We ran HSE06 on Cd incorporated on the Si sublattice (CdSi) in β-carborundum and found that its highest thermodynamically stable charge state is 1 e and its lowest stable charge state is -2 e.
We ran r2SCAN+rVV10 with HSE06 band edges on Bi incorporated on the B sublattice (BiB) in hexagonal boron nitride (remark: a further charge may be stable) and found that its highest thermodynamically stable charge state is 1 e and its lowest stable charge state is -2 e.
We ran HSE06 on Mo on Hf's site in monoclinic HfO2 (P21/c) and found that its highest thermodynamically stable charge state is 2 e and its lowest stable charge state is -1 e.
We ran DD-RSH-CAM on C in an interstitial position (C_i) in wurtzite indium mononitride (remark: a further charge may be stable; a lower state may be missing; this method missed its lab check) and found that its highest thermodynamically stable charge state is 4 e and its lowest stable charge state is 0.00 e.